DFT results

formula, symmetry, measured, theory, result
monoclinic F7HfLa, "P2_1/m, #11", -, DFT (r2SCAN), density ρ 6.39 g/cm^3; ΔE vs. competing phases 11 meV/atom; energy of cohesion 6.08 eV atom⁻¹
orthorhombic AsF5, "Pmmn, #59", -, r2SCAN+D4, density ρ 3.32 g/cm^3; ΔE vs. competing phases -225 meV/atom
orthorhombic Co2O4Ti, "Imma, #74", "Co2O4Ti (spinel, Fd-3m): density 5.12 g/cm³ (X-ray density)", DFT-PBE, density ρ 5.14 g/cm^3; ΔE vs. competing phases 136 meV/atom; energy of cohesion 5.66 eV atom⁻¹; DOS at the Fermi level 0.55 per eV per atom
tetragonal In3Se4Tl, "P4/nbm, #125", -, DFT-PBEsol, density ρ 6.69 g/cm^3; DOS at the Fermi level 0.01 per eV per atom